Computed values

When the substitutional-interstitial Mn-O pair (Mn on the Cu site) in CuAl2 (I4/mcm) (θ-type cell of 96 sites, r = 3.84 Å, 1 common host neighbour, 4 Al around O) is calculated with r2SCAN meta-GGA, the change in the relaxation volume on pairing is -0.4 Å³, the largest displacement of a host atom is 0.23 Å, the Bader charge of Mn is -1.87 e, the shortest Mn-Cu distance is 2.41 Å, the displacement of Mn off the lattice site is 0.02 Å and the Bader charge of O is -1.83 e.
When the Al-Mo pair (Al on Cu's site and Mo on Cu's site) in Cu (Fm-3m) (108-site supercell, 3.54 Å apart, on lattice sites 3.57 Å apart, sharing 4 host neighbours) is calculated with r2SCAN meta-GGA, the change in the relaxation volume on pairing is 0.0 Å³, the largest displacement of a host atom is 0.06 Å, the Bader charge of Al is 1.77 e, the shortest Al-Cu distance is 2.53 Å, the displacement of Al off the lattice site is 0.02 Å and the Bader charge of Mo is 0.55 e.
We ran r2SCAN meta-GGA on the Al-Ti complex formed by replacing two Ru atoms with one Al and one Ti in Ru (P6_3/mmc) (96-site supercell, pair separation 2.79 Å, lattice-site separation 2.71 Å, 4 common host neighbors) and found that its change in the relaxation volume on pairing is 0.2 Å³, its largest displacement of a host atom is 0.04 Å, its Bader charge of Al is 1.92 e, its shortest Al-Ru distance is 2.64 Å, its displacement of Al off the lattice site is 0.06 Å and its Bader charge of Ti is 1.41 e.
When the Si_Mo–F_Mo pair (with F off-center) in Mo (Im-3m) (cell with 108 lattice sites, actual separation 3.34 Å, nominal site separation 2.73 Å, 1 bridging host atom, F 5-fold coordinated to Mo) is calculated with r2SCAN meta-GGA, the change in the relaxation volume on pairing is 0.2 Å³, the largest displacement of a host atom is 0.10 Å, the Bader charge of Si is -0.54 e, the shortest Si-Mo distance is 2.70 Å, the displacement of Si off the lattice site is 0.09 Å and the Bader charge of F is -0.80 e.